Task: estimate the r²SCAN result for InAs2Se6 in C2/c.
Answer: volume 33 Å³ per atom

Task: estimate the r²SCAN result for MgB in Cmcm, orthorhombic.
Answer: volume 12 Å³ per atom

Q: What does r²SCAN give for Hf₃TiN₂ in C2/m, monoclinic?
A: The volume is 15 Å³ per atom.

Task: estimate the r²SCAN result for Cs₇MgPd₄I₂₄ in Cm, monoclinic.
Answer: volume 42 Å³ per atom

Q: What does r²SCAN give for Y₂Tc₃Si₄ in P2₁/c, monoclinic?
A: The volume is 16 Å³ per atom.

Q: What does r²SCAN give for Gd₇MnSc₈O₁₆ in R-3m, rhombohedral?
A: The volume is 17 Å³ per atom.

Q: What does r²SCAN give for ScAl₇Ta₁₆O₄₈ in Fmmm, orthorhombic?
A: The volume is 11 Å³ per atom.

Task: estimate the r²SCAN result for Th2Al3Si in P6/mmm.
Answer: volume 23 Å³ per atom